Calculated properties

compound  case  theory  remark  result
YSi as a non-crystalline solid  liquid-quenched  PBEsol  a learned potential made the glass  density 4.35 g/cc; volume change from the Cmcm crystal with as many atoms (uncertain by 0.5 points or more) 6.0 %
the gas-phase dissociative ionization e⁻ + ZnEtI → ZnI + C2H5⁺ + 2 e⁻  -  B2GP-PLYP-D3(BJ)//ωB97X-D3(BJ)  not checked against measurements  reaction threshold energy from thermochemistry at 0 K 10.84 eV
the gas-phase reaction Si(CH3)3(N(CH3)2) + Si(O)(OSiH3)3 → Si(CH3)3(N(CH2)(CH3)) + Si(OH)(OSiH3)3  second reactant: a molecular model of a non-bridging oxygen, which is an Si-O radical; surface modeled: silica  ωB97X-D3(BJ)  -  length of the reacting C–H bond in the first reactant 1.10 angstrom; Mayer bond index for the C-H bond that reacts in the first reactant 0.96; Hirshfeld charge of the reaction-site C atom in the first reactant -0.07 e
the aqueous cleavage of the Ge-N bond of Ge(OH)3-NH2 (a cluster model of the oxidised surface of a nitride of Ge) by HF with H3O⁺  3 further explicit waters, etchant at 1 mol/L, its parts already together, associative path  ωB97M-V/C-PCM//B3LYP-D4  this method missed its lab check; in ωB97M-V/SMD it lies below a neighboring minimum, so is no barrier from that side  ΔG‡(TS1) vs. separated reactants (Ge–F formation + H transfer, 25 °C) -21.6 kJ mol⁻¹
CF₄ on the clean rutile SnO₂(110) surface  undissociated, 0.78 molecules/nm²  r²SCAN+rVV10  -  net charge of the adsorbed species by Bader partitioning -0.01 e; vacuum energy level shift on adsorption -0.34 eV
amorphous Si₃N₄ surface with 4.3 NH₂ nm⁻² and 4.3 NH nm⁻²  reaction [C2H4S2]H* + MoCl5 → [C2H4S2]MoCl4* + HCl at a full inhibitor layer of 1,2-ethanedithiol (bound by ethanedithiol + NH2* → C2H5S2* + NH3; 3.4 per nm²), less one molecule per cell,, supercell area of 1.16 nm²  optB88-vdW//r²SCAN+rVV10  not checked against measurements; its edge-sharing tetrahedra may be unusually reactive; one patch of a glass that a learned potential made; the reference layer relaxed to a lower form; the slab has a lower form  saddle-point energy relative to the isolated reactants -0.73 eV; ETS − EIS, with the adsorbed state as initial state (IS) 0.69 eV; ΔEr for forming the adsorbed products from the non-interacting reactants -1.23 eV; overall reaction energy, separated reactants to separated products -0.93 eV
gaseous RuH2F2⁺  quartet, rearranged, cation of: difluorodihydridoruthenium  ωB97X-D3(BJ)  -  lowest spin population on an individual hydrogen atom from Hirshfeld analysis -0.01; most positive spin population of an individual hydrogen atom from Hirshfeld analysis 0.00; lowest spin population on an individual fluorine atom from Hirshfeld analysis 0.04; most positive spin population of an individual fluorine atom from Hirshfeld analysis 0.30
amorphous In-Ga-Zn oxide (In:Ga:Zn = 4:1:1)  O atom (bonded to 4 In; 2.54 Å from the defect) (the lower in coupling of 2 such) at interstitial H (charge -1; as H on metal; nearest metals In at 1.7 Å, In at 2.1 Å, In at 3.1 Å, Ga at 3.2 Å and Ga at 3.4 Å)  HSE06 on r²SCAN geometries  such values missed their lab check; a learned potential made the glass; usually not the lowest form at this charge  ¹⁷O QCC (C_Q) -1.50 MHz
gas-phase reaction Y(OMe)3 → YH(OMe)2 + HCHO  -  transition-state theory on PBE0-D3(BJ)  not checked against measurements; the saddle lies below the separated products  log10 k_uni (s⁻¹) in the high-pressure limit at 200 °C -12.3; log10 k_uni (s⁻¹) in the high-pressure limit at 300 °C -7.0; log10 k_uni (s⁻¹) in the high-pressure limit at 400 °C -3.3
the aqueous reaction H2O + [Si(OH)3(OB(OH)3)]⁻ → [B(OH)4]⁻ + Si(OH)4  undissociated molecules at 1 mol/L in pure water, no explicit solvent  ωB97M-V/SMD//B3LYP-D4  checked against only a few measurements  free-energy change ΔG from reactants to products at 25 °C 11.2 kJ mol⁻¹; electronic reaction energy 32.0 kJ mol⁻¹
TiN(111) terminated by a full O overlayer where the next N plane would sit, with one H per three O  reaction O-H* + AlMe2(OiPr) → O-AlMe2* + iPrOH (AlMe2(OiPr) = isopropoxodimethylaluminium), 0.93 nm² supercell, gas pressure 10 Pa  transition-state theory on r²SCAN+rVV10  this method missed its lab check on sticking probabilities; an upper limit; no saddle was found; with estimated vibrations  log10 of the net rate per site in s⁻¹ at 150 °C, ignoring competing reactions 4.4; log10 of the net rate per site in s⁻¹ at 250 °C, ignoring competing reactions 4.3; log10 of the net rate per site in s⁻¹ at 350 °C, ignoring competing reactions 4.3; log10 of the net rate per site in s⁻¹ at 450 °C, ignoring competing reactions 4.2
the gas-phase reaction PH2 → PH + H  -  ωB97M(2)//PBE0-D3(BJ)  -  bond dissociation enthalpy, ΔH_298 320.6 kJ mol⁻¹